First-principles data

Task: estimate the HSE06 result for a freestanding sheet of ordered InTe0.5S0.5 (remark: doubtful).
Answer: ionisation energy 6.18 eV

Task: estimate the SOGGA result for Ti substituting for Nb (site 3 of 3) in NbSe2 in P-6m2 (1 in 12) (remark: doubtful: it includes the strain energy of another functional's geometry).
Answer: substitution energy E_sub -0.10 eV

Q: What does r2SCAN+D3(BJ)-ATM give for the (11-20) face of Zr2VC in P6_3/mmc (4.8 Å thick layer) (remark: doubtful)?
A: The surface energy σ is 2.15 J/m2.

Q: What does PBEsol give for neutral V_O in Ir2InO6 in P-31m (supercell size: 27 atoms, reference: pure elements) (remark: doubtful)?
A: The formation energy is 2.32 eV.

Q: What does BEEF-vdW give for Ba2Mg3Pt2 in C2/m (remark: doubtful: it includes the strain energy of another functional's geometry)?
A: The formation energy from the elements is -0.61 eV atom⁻¹.

Q: What does r²SCAN give for Al_Ni (site 2 of 4) in Ni7Zn3 in C2/m (with 14.3% aluminum)?
A: The density of states N(E) averaged over approximately EF ± 0.4 eV is 0.748 states/eV per atom, the spin polarization near the Fermi level is -13.23 %, the net magnetic moment of the simulation cell (spin only) is 0.455 μ_B and the largest atomic spin magnetic moment is 0.167 μ_B.

Q: What does rev-vdW-DF2 give for ordered NbSe4I0.5Cl0.5 in P1?
A: The formation energy from the elements is -0.58 eV atom⁻¹.

Task: estimate the PBEsol result for Si substituting for C (next to 3 Mo and 3 Ti) in TiMo3C2N2 in P3m1 (1 in 8).
Answer: density of states N(E) averaged over approximately EF ± 0.4 eV 0.451 states/eV per atom, spin polarization near the Fermi level -2.21 %, net magnetic moment of the simulation cell (spin only) 0.731 μ_B and largest atomic spin magnetic moment 0.108 μ_B

Q: What does optB88-vdW give for PdPtNi3GeSi3 in Pm (remark: doubtful: it includes the strain energy of another functional's geometry)?
A: The formation energy from the elements is -0.30 eV atom⁻¹.

Q: What does r²SCAN give for the (10-10) face of Mg2HfPt3 in P-3m1 (3.9 Å thick layer) (remark: doubtful)?
A: The density of states N(E) averaged over approximately EF ± 0.2 eV is 0.231 states/eV per atom.

Task: estimate the PET-MAD-S 1.6 (machine-learned potential) result for CsI2F in P4/mmm.
Answer: atomic volume 38.7 Å^3/atom

Task: estimate the r2SCAN+SOC result for the (001) face of CaAuZn2 in Cmcm (10.2 Å thick layer) (remark: doubtful).
Answer: density of states N(E) averaged over approximately EF ± 0.2 eV 0.445 states/eV per atom

Q: What does r²SCAN give for neutral O_i in Sr4CaAl9 in R-3m (simulation box of 28 atoms)?
A: The largest atomic shift in the host crystal is 0.244 Å.

Q: What does HSEsol give for LiAlP2S6 in C2/c?
A: The calculated Eg^dir is 3.859 eV.

Q: What does LDA give for Al substituting for Si (site 1 of 2) in CaLaAgSi3 in Fmmm (1 in 12)?
A: The density of states N(E) averaged over approximately EF ± 0.4 eV is 0.343 states/eV per atom.

Q: What does mBEEF give for AgHg2InSe2S2 in Fmm2?
A: The formation energy from the elements is -0.34 eV atom⁻¹.

Task: estimate the r²SCAN result for Hf2CoCu in P4/mmm (remark: doubtful: the cells may be in different spin or electronic states, so their differences needn't come from the stated change).
Answer: density of states N(E) averaged over approximately EF ± 0.4 eV 0.669 states/eV per atom

Q: What does r²SCAN give for TiIr2 in Cmmm?
A: The formation energy from the elements is -0.87 eV atom⁻¹.

Q: What does r2SCAN+rVV10 give for HfTaSeTeS2 in Pm?
A: The atomic volume is 23.7 Å^3/atom.

Task: estimate the GAM result for the (11-20) surface of CsLaTe2 in R-3m (11.7 Å film).
Answer: calculated band gap Eg 1.06 eV

Q: What does r²SCAN give for the (100) face of Y2RhAl4Ge2 in I4/mmm (4.2 Å thick layer)?
A: The work function Φ is 3.91 eV.

Task: estimate the r²SCAN result for Hg3SSe2 in Cc.
Answer: calculated band gap Eg 0.00 eV

Q: What does BLYP give for Cd_Cu in 3R β-CuCNS (with 25% cadmium) (remark: doubtful)?
A: The net magnetic moment of the simulation cell (spin only) is 0.176 μ_B and the largest atomic spin magnetic moment is 0.044 μ_B.

Q: What does MACE-MPA-0 (machine-learned potential) give for BaAgSbSe3 in P2_1/m?
A: The shear modulus (VRH average) is 15.16 GPa, the Young's modulus E in the Hill approximation is 39.02 GPa, the isotropic Poisson ratio (VRH) is 0.287, the polycrystalline longitudinal sound velocity is 2.986 km s⁻¹, the transverse wave speed cT in a polycrystalline solid is 1.632 km s⁻¹ and the Debye temperature ΘD from the average sound velocity is 175.7 K.